compound	system	functional	total IAO charge on the outer water molecules [e]
[TiCl5(H2O)]²⁻(aq)	octahedral, S = 1/2	ωB97M-V/SMD//B3LYP-D4 with 12 explicit outer waters	-0.27
[Zr(C6H10NO4)(OH)(H2O)2] (solvent: water)	capped octahedral, singlet, ligand bound by 2 alcohol O, 1 amine N and 1 carboxyl O; ligand, in any protonation state: bicinate	ωB97M-V/SMD//B3LYP-D4 with 12 explicit outer waters	-0.17